| compound | case | method | remark | result |
|---|---|---|---|---|
| the intermediate in the aqueous cleavage of the Si-N bond of Si(OH)2-NH in the ring Si(OH)2NH(SiH2NH)3 (a cluster model of silicon nitride) by HF with H3O⁺ | 3 further explicit waters, etchant at 1 mol/L, its parts already together, associative path; at this point: adduct | ωB97M-V/SMD//B3LYP-D4 | - | WBI(Si–N_leaving) 0.51; charge of the central Si in Knizia's intrinsic atomic orbital scheme 1.86 e; IAO partial charge of the leaving nitrogen atom -0.97 e; Si-F WBO (newly formed bond) 0.48 |
| gaseous Ta(NMe2)5 | name: pentakis(dimethylamido)tantalum (PDMAT) | ωB97M-V without VV10//ωB97X-D3(BJ) | not checked against measurements | mean static electronic polarisability 33.5 Å³ |
| SiH(SiH3)2-H + F⁻ (aqueous Si-H cleavage, Si cluster model) | 1 further explicit water, etchant at 1 mol/L, associative path | DLPNO-CCSD(T)/CBS//B3LYP-D4 plus ωB97M-V/SMD solvation | this method missed its lab check; with so few waters the separated reactants lie too high, so the etchant seems too reactive | Gibbs free energy barrier at 25 °C (largest rise from the reactants or any preceding minimum) 78.0 kJ/mol; log10 of the Eyring rate constant per bond (s⁻¹) at 25 °C and 1 M etchant -0.9 |
| reaction CHNH* → HCN* + H* on Si-terminated ZrSi2(021) (axes c < a < b) | - | harmonic transition-state theory on RPBE//rev-vdW-DF2 | - | log10 of the forward rate constant in s⁻¹ at 200 °C 0.9; log10 of the forward rate constant in s⁻¹ at 300 °C 3.0; log10 of the forward rate constant in s⁻¹ at 400 °C 4.4; log10 of the backward rate constant in site⁻¹ s⁻¹ at 300 °C and unit coverages 3.7 |
| Pbcn ZrO2 (111) slab in vacuum (8 cation layers) | indexed on a 5.0 × 5.6 × 5.2 Å cell, bare | r2SCAN+rVV10 | not checked against measurements | E_rel of the parent crystal (reference: bulk monoclinic P21/c) 142.5 meV per cation |
| Sc-terminated ScSi(010) slab with one Ru atom substituted for Sc in its uppermost atomic plane | axes c < a < b | r2SCAN+rVV10 on rescaled rev-vdW-DF2 geometries | the same calculation in rev-vdW-DF2 missed its lab check on pure metals; reference state: run without spin, though it may be magnetic | energy change on moving the impurity to this site from an equivalent site 4.8 Å below the surface -0.50 eV |
| Ru growth on Ru(0001) by thermal ALD, half-cycle A: RuOF4, half-cycle B: B2H6 | doses: 10 Pa for 2 s then 100 Pa for 10 s, with 5 s purges | a mean-field microkinetic model on r2SCAN+rVV10//rev-vdW-DF2 (worse than guessing on published processes) | this model missed its lab check; no growth of Ru, with solid B2O3 favoured; that may be false, as this functional puts deposition too far uphill | net growth per cycle (GPC) of Ru at 100 °C 0.00 atoms/nm² |
| amorphous SiO2 with one OH group to six Si (modelled as Si36O75H6) | one Ne atom, at one cell's bottleneck, in a ring of 13 Si and 13 O atoms, centred 1.86 Å from the nearest atom of the undisturbed glass, closest contact Ne to H 2.26 Å, at the transition state | r2SCAN+rVV10 | the glass is a bond-switching model; the top is approximate, as no saddle converged | Bader charge on Ne -0.03 e; max. atomic displ. (host atoms) 0.59 Å; glass deformation energy E_def 0.13 eV |